DFT results

[PBE] (001)-oriented monoclinic Ga2Al2SiO8 surface (C2/m), 15.0 Å film: average nearest-neighbour interatomic distance = 1.815 Å, distance between the top and bottom atomic planes of the slab = 14.41 Å, closest atom–atom distance = 1.750 Å